Compound & Case & Method & Remark & Result \\
\hline
surface reaction CH$_3$OH(ads) → CH$_3$(ads) + OH(ads) on CO-covered Rh(211) (9.4 CO per nm²) & in-plane cell area 1.07 nm² & optB88-vdW//rev-vdW-DF2 & the same calculation in rev-vdW-DF2 missed its lab check on clean surfaces' barriers; the layer rearranges into a higher form than its reference, and a lower one may exist & reverse activation barrier from the separately adsorbed products 1.60 eV \\
elementary step SiH$_3$Cl* → SiH$_3$* + Cl* on the Cl-precovered (9.2 per nm²) Si-terminated TaSi$_2$(10$\bar{1}$2) surface & in-plane cell area 1.53 nm² & optB88-vdW//rev-vdW-DF2 & the same calculation in rev-vdW-DF2 missed its lab check on clean surfaces' barriers; the surface itself rearranges; the layer rearranges into a higher form than its reference, and a lower one may exist; an adsorbed state may be short-lived; the layer has a lower arrangement that the search missed; the barrier may be too high, as the path starts above the reactants' lowest state; counts from the reactant's rearranged layer; the top may be too high, as its layer is in a higher form than the reactant's; may include a further rebuilding of the surface; the layer is metastable & reverse activation barrier from the separately adsorbed products 1.40 eV \\
SiCl$_3$OH(ads) → SiCl$_3$(ads) + OH(ads) on Si-terminated WSi$_2$(112) (tetragonal phase) precovered with 12.9×10¹⁴ O atoms/cm² & in-plane cell area 1.24 nm² & r2SCAN+rVV10//rev-vdW-DF2 & the same calculation in rev-vdW-DF2 missed its lab check on clean surfaces' barriers; the surface itself rearranges; the layer rearranges into a higher form than its reference, and a lower one may exist; may include a further rebuilding of the surface; only an estimate, as no saddle converged & reverse activation barrier from the separately adsorbed products 2.19 eV \\
the reaction SiH3Cl* → SiH3* + Cl* on Si-terminated MnP-type RhSi(011) (axes b < a < c) precovered with 4.4 PF3 per nm² & 1.58 nm² cell & rev-vdW-DF2 & this method missed its lab check on clean surfaces' barriers & reverse activation barrier from the separately adsorbed products 1.79 eV; energy of the transition state relative to the gas-phase reactant 1.07 eV \\
the reaction SiH2Cl2* → SiHCl2* + H* on Si-terminated NbSi2(10-12) precovered with 13.7 Si per nm² & 1.53 nm² cell & RPBE//rev-vdW-DF2 & the surface itself rearranges; the layer has a lower arrangement that the search missed & reverse activation barrier from the separately adsorbed products 1.76 eV \\
step MoCl* → Mo* + Cl* on the Si-terminated Mo$_3$Si(110) surface with a Si precoverage of 5.9 nm⁻² & in-plane cell area 1.35 nm² & RPBE//rev-vdW-DF2 & the surface itself rearranges; the products may have a lower form, or attract; the top lies below the separated reactants or products & reverse activation barrier from the separately adsorbed products -0.15 eV \\
reaction H2* + Cl* → HCl* + H* on Si-terminated PtSi(011) (axes b < a < c) precovered with 6.3 Cl per nm² & in-plane cell area 1.58 nm² & RPBE//rev-vdW-DF2 & the surface itself rearranges & reverse activation barrier from the separately adsorbed products 1.40 eV \\
Si$_3$H$_8$* dissociation to SiH$_3$SiH$_2$SiH$_2$* + H* on the (100) face of Ni-terminated δ-Ni$_2$Si, axes chosen so that b < a < c, carrying 5.7 Cl per nm² & in-plane cell area 1.05 nm² & rev-vdW-DF2 & this method missed its lab check on clean surfaces' barriers; an adsorbate has partly split & reverse activation barrier from the separately adsorbed products 0.66 eV \\
the reaction SiH2I2* → SiHI2* + H* on Si-terminated NiSi2(111) precovered with 1.7 PF3 per nm² & 1.15 nm² cell & RPBE//rev-vdW-DF2 & an adsorbed state may be short-lived & reverse activation barrier from the separately adsorbed products 1.60 eV \\
reaction Si2H6* → 2 SiH3* on Si-terminated tetragonal MoSi2(112) precovered with 3.6 (Cp) per nm² & in-plane cell area 1.65 nm² & r2SCAN+rVV10//rev-vdW-DF2 & the same calculation in rev-vdW-DF2 missed its lab check on clean surfaces' barriers; the layer rearranges into a higher form than its reference, and a lower one may exist; the barrier may be too high, as the path starts above the reactants' lowest state; the search may have missed a lower arrangement of the layer & reverse activation barrier from the separately adsorbed products 2.17 eV \\
the reaction CH3CH2I* → CH2CH2I* + H* on Ru(0001) precovered with 4.9 C2H5 per nm² & 1.02 nm² cell & rev-vdW-DF2 & this method missed its lab check on clean surfaces' barriers; an adsorbed state may be short-lived; the layer has a lower arrangement that the search missed; the barrier may be too high, as the path starts above the reactants' lowest state; the search may have missed a lower arrangement of the layer & reverse activation barrier from the separately adsorbed products 0.63 eV \\
elementary step HCOOH* + Cl* ⟶ HCOO* + HCl* on Cl-precovered Mo(321) at 7.2 Cl per nm² & in-plane cell area 1.11 nm² & rev-vdW-DF2 & this method missed its lab check on clean surfaces' barriers; the barrier may be too high, as the path starts above the reactants' lowest state; the layer rearranges into a higher form than its reference, and a lower one may exist & reverse activation barrier from the separately adsorbed products 0.53 eV \\
AlH(CH$_3$)$_2$(ads) → Al(CH$_3$)$_2$(ads) + H(ads) on Al-terminated RuAl(100), PF$_3$-precovered at 1.9 nm⁻² & in-plane cell area 1.07 nm² & r2SCAN+rVV10//rev-vdW-DF2 & the same calculation in rev-vdW-DF2 missed its lab check on clean surfaces' barriers & reverse activation barrier from the separately adsorbed products 0.69 eV; energy of the transition state relative to the gas-phase reactant -1.38 eV; energy of the transition state less that on the clean surface, both relative to the gas -0.42 eV \\
AlCl$_3$* → AlCl$_2$* + Cl* on Ir(111) precovered with 4.8 AlCl/nm² & in-plane cell area 1.03 nm² & optB88-vdW//rev-vdW-DF2 & the same calculation in rev-vdW-DF2 missed its lab check on clean surfaces' barriers & reverse activation barrier from the separately adsorbed products 0.21 eV; energy of the transition state relative to the gas-phase reactant -1.85 eV; energy of the transition state less that on the clean surface, both relative to the gas -0.16 eV \\
the reaction Si3H8* → SiH3SiHSiH3* + H* on Co/Si-terminated CoSi(100) precovered with 3.4 CH2CHCH2 per nm² & 1.17 nm² cell & RPBE//rev-vdW-DF2 & the layer rearranges into a higher form than its reference, and a lower one may exist & reverse activation barrier from the separately adsorbed products 0.22 eV; energy of the transition state relative to the gas-phase reactant 0.79 eV \\
the reaction SiH3CH3* → SiH2CH3* + H* on Ni/Si-terminated NiSi(111) precovered with 2.6 PF3 per nm² & 1.16 nm² cell & optB88-vdW//rev-vdW-DF2 & the same calculation in rev-vdW-DF2 missed its lab check on clean surfaces' barriers; the layer rearranges into a higher form than its reference, and a lower one may exist & reverse activation barrier from the separately adsorbed products 1.71 eV \\